First-principles data

* CsMgZn3P3 (Pmm2): PBEsol direction-averaged hole mass mh (harmonic mean) 0.365 m_e
* CrB (Cmcm), (100) surface, 5.8 Å film: HISS N(E) within ~0.2 eV of EF 0.323 states/eV per atom
* Tl5F3Br2 (0 1 0) surface (C2/m), 8.6 Å film: r2SCAN conduction band minimum below the vacuum level 2.64 eV
* AgCuAl2S4 (I-42m): PBEsol direction-averaged hole mass mh (harmonic mean) 0.535 m_e, modulus of rigidity (Hill average) 27.07 GPa, Hill Young's modulus EH 73.32 GPa, C11 107.6 GPa, C12 75.85 GPa
* Y5Ru2O12 (C2/m), Fe(Ru) defect, 1 in 4: PBEsol (remark: doubtful: two programs disagree under PBEsol) substitution energy E_sub -0.57 eV
* Pt4Ni3Sn (I4/mmm), (100) surface, 9.7 Å film: PBEsol E_surf 2.08 J/m^2
* TaNbCrRu (1 1 0) surface (P4mm), 10.9 Å film: WC N(E) within ~0.2 eV of EF 1.010 states/eV per atom
* MoRhCo2 (11-20) surface (P3m1), 4.0 Å film: PBEsol E_surf 2.75 J/m^2